formula & system & method & remark & initial-state Zn 1s binding-energy shift (relative to its element's mean in the defect-free film) [eV] & initial-state Zn 1s binding-energy shift (relative to the same atom without the defect) [eV] \\
\hline
non-crystalline InGaZnO4 formed by cooling at 3 kelvin per picosecond & Zn atom (bonded to 4 O; 2.67 Å from the defect) at interstitial H (charge +1; as a hydroxyl; nearest metals Zn at 2.4 Å, Zn at 2.4 Å, In at 2.6 Å, Zn at 2.7 Å and In at 2.9 Å) & r2SCAN & not checked against measurements; a learned potential made the glass; without the cell's charged background, about 0.2 eV higher per unit of positive charge; with the core hole its sign may differ & 0.24 & 0.10 \\